Calculated properties

According to HSE06, Cu2CdGeSTe3 (Cm) has a mean atomic volume of 26.5 Å³ per atom.

According to r2SCAN+rVV10, Pd substituting for Rh in RhTeBr (P3m1) (1 in 9) has a unit cell dimension a of 3.744 angstrom, a cell length c of 6.192 angstrom, an average bond length at the dopant site (6 nearest neighbors) of 2.685 angstrom and a volume change per atom of -0.576 %.